compound & case & method & remark & result \\
\hline
amorphous InGaZnO_x (In/Ga/Zn molar ratio 1/2/1) & O atom (bonded to 2 Ga and 1 Zn; 2.92 Å from the defect) at an O vacancy (charge 0; the missing O was bonded to 3 Ga; nearest metals Ga at 1.6 Å, Ga at 1.8 Å, Ga at 2.4 Å, Zn at 2.7 Å and Ga at 3.5 Å) & LAK on r2SCAN geometries & such values missed their lab check; a learned potential made the glass & quadrupole coupling C_Q of ¹⁷O 4.36 MHz \\
amorphous InGaZnO_x (In/Ga/Zn molar ratio 3/2/1) & O atom (bonded to 1 In, 1 Ga and 1 Zn; 2.81 Å from the defect) at an O vacancy holding one H (charge +1; as H on metal; the missing O was bonded to 2 In, 1 Ga and 1 Zn; nearest metals Ga at 1.9 Å, Zn at 2.5 Å, In at 2.7 Å, In at 3.1 Å and In at 3.6 Å) & HSE06 on r2SCAN geometries & such values missed their lab check; a learned potential made the glass & quadrupole coupling C_Q of ¹⁷O 5.99 MHz \\
amorphous Ga-Zn oxide (Ga:Zn = 1:5) & O atom (bonded to 5 Zn; 3.12 Å from the defect) at interstitial H (charge +1; as a hydroxyl; nearest metals Zn at 2.4 Å, Zn at 2.5 Å, Zn at 2.5 Å, Zn at 2.6 Å and Zn at 2.6 Å) & DFT-r2SCAN & such values missed their lab check; a learned potential made the glass & quadrupole coupling C_Q of ¹⁷O -2.04 MHz; field-gradient asymmetry η 0.69 \\
glassy InGaZnO4 & O atom (bonded to 1 In, 1 Ga and 2 Zn; to 1 In, 2 Ga and 1 Zn without the defect; 2.34 Å from the defect) at an O vacancy holding one H (charge -1; as H on metal; the missing O was bonded to 1 In, 1 Ga and 2 Zn; nearest metals Zn at 1.9 Å, Zn at 2.1 Å, In at 2.7 Å, Ga at 2.7 Å and Zn at 3.1 Å) & DFT-r2SCAN & such values missed their lab check; a learned potential made the glass; metals trap two of the electrons, and in HSE06 such forms are almost never as stable as charge +1 & quadrupole coupling C_Q of ¹⁷O 3.44 MHz; field-gradient asymmetry η 0.68 \\